First-principles data

MgV8O20 in Pm | r2SCAN+rVV10 | rigidity modulus: 37 GPa | modulus of elasticity: 92 GPa